Computed values

r2SCAN+rVV10 with PBEsol's Born charges and ε∞ run on TiO₂ (anatase, 16 f.u.) with Ti partially replaced by 2 La and 1 W, lowest-energy config. found, stress = 0, SG P1, ideal anatase axes, a ≤ b, single domain, const. strain, T = 0 K (remark: this method missed its lab check; the cell is polar, so this may be a frozen ferroelectric's response) finished: lowest eigenvalue of ε(0) = 23.4, middle eigenvalue of the static dielectric tensor = 43.2, largest principal static dielectric constant = 54.1
LDA run on (Al, Ta) co-doped SrZrO₃ perovskite (1 Al and 1 Ta on Zr sites per 8 f.u.), lowest-energy ordering found, zero-stress cell, space group P-1, pseudocubic lattice parameters a ≤ b ≤ c, single domain at 0 K under fixed strain (remark: the same calculation in r2SCAN+rVV10 missed its lab check) finished: lowest eigenvalue of ε(0) = 31.1, middle eigenvalue of the static dielectric tensor = 33.1, largest principal static dielectric constant = 74.7
GGA-PBEsol run on periodic anatase TiO₂/SiO₂ (100) heterostructure, 2 and 2 cation planes in turn, stress-free, space group P2/m, the ideal anatase cell's axes, single domain at 0 K and fixed strain (remark: the same calculation in r2SCAN+rVV10 missed its lab check) finished: lowest eigenvalue of ε(0) = 11.1, middle eigenvalue of the static dielectric tensor = 15.2, largest principal static dielectric constant = 23.6
LDA run on rutile TiO2 with 1 In for Ti and 1 interstitial H in 16 formula units, lowest arrangement found, stress-free, space group P1, the ideal rutile cell's axes a ≤ b, single domain at 0 K and fixed strain (remark: the same calculation in r2SCAN+rVV10 missed its lab check; the rutile cell can't hold a distortion that may lower it; the cell is polar, so this may be a frozen ferroelectric's response; undoped rutile TiO2 comes out much too soft) finished: lowest eigenvalue of ε(0) = 120, middle eigenvalue of the static dielectric tensor = 142, largest principal static dielectric constant = 251
GGA-PBEsol run on rutile TiO₂ with 1 Ti replaced by In and 1 by Ta in a supercell of 16 formula units, most stable arrangement identified, unstressed, Cm (No. 8), ideal rutile frame with a ≤ b, mechanically clamped monodomain at 0 K (remark: the same calculation in r2SCAN+rVV10 missed its lab check; the rutile cell can't hold a distortion that may lower it; functionals disagree on how polar it is; the cell is polar, so this may be a frozen ferroelectric's response; undoped rutile TiO2 comes out much too soft) finished: lowest eigenvalue of ε(0) = 224, middle eigenvalue of the static dielectric tensor = 233, largest principal static dielectric constant = 343
LDA run on rutile TiO2 with 1 La for Ti and 1 Cl for O in 16 formula units, lowest arrangement found, stress-free, space group P1, the ideal rutile cell's axes a ≤ b, single domain at 0 K and fixed strain (remark: the same calculation in r2SCAN+rVV10 missed its lab check; the rutile cell can't hold a distortion that may lower it; functionals disagree on whether it's polar; the cell is polar, so this may be a frozen ferroelectric's response; undoped rutile TiO2 comes out much too soft) finished: lowest eigenvalue of ε(0) = 32.6, middle eigenvalue of the static dielectric tensor = 104, largest principal static dielectric constant = 144
r2SCAN+rVV10 with PBEsol's Born charges and ε∞ run on perovskite (BaTiO₃)_8 containing 1 Ba-site Sr and 1 Ti-site Zr, one quasi-random atomic arrangement, lattice vectors frozen at their stress-free values, symmetry R3m, pseudo-cubic axes a, b, c from shortest to longest, one domain at 0 K (remark: this method missed its lab check; the cell is polar, so this may be a frozen ferroelectric's response) finished: lowest eigenvalue of ε(0) = 31.2, middle eigenvalue of the static dielectric tensor = 49.5, largest principal static dielectric constant = 49.5
LDA run on (Zn, Ta) co-doped BaTiO₃ perovskite (1 Zn and 2 Ta on Ti sites per 8 f.u.), stress-free monoclinic cell (Cm), most stable ordering examined, a ≤ b ≤ c in pseudocubic notation, constant-strain values for one domain at 0 K (remark: the same calculation in r2SCAN+rVV10 missed its lab check; the cell is polar, so this may be a frozen ferroelectric's response) finished: lowest eigenvalue of ε(0) = 61.6, middle eigenvalue of the static dielectric tensor = 71.2, largest principal static dielectric constant = 88.3